formula	symmetry	case	method	remark	result
cubic TaC	Fm3̄m	I trapped at a vacancy of C, I next to 6 Ta and 12 C, including the vacancy's formation, I taken from I2 gas, removed C referred to the pure element	RPBE on rescaled r2SCAN geometries	not checked against measurements; the small cell strains the trapped impurity, raising its energy	solution energy without ZPE correction 9.41 eV; E_sol incl. r2SCAN ZPE 9.45 eV
hexagonal NbSi₂	P6₂22	boron interstitial defect, most stable site, B next to 4 Si and 4 Nb, B taken from α-rhombohedral B	RPBE on rescaled r2SCAN geometries	not checked against measurements	solution energy without ZPE correction 1.00 eV
hexagonal Ti₅Si₃	P6₃/mcm	F trapped at a vacancy of Si, F next to 3 Ti, including the vacancy's formation, F taken from HF with release of H2, removed Si referred to the pure element	PBEsol on rescaled r2SCAN geometries	not checked against measurements	solution energy without ZPE correction 2.84 eV; E_sol incl. r2SCAN ZPE 2.78 eV
non-crystalline Nb₂O₅	-	one N2 molecule, at one cell's lowest site, centred 2.4 Å from the nearest atom of the undisturbed glass, closest contact N to O 2.61 Å	r2SCAN+rVV10	not checked against measurements; a learned potential made the glass	dissolution energy (referenced to the free gas, negative if favorable) -0.04 eV; zero-point vibrational energy (ZPVE) correction to the solution energy 0.06 eV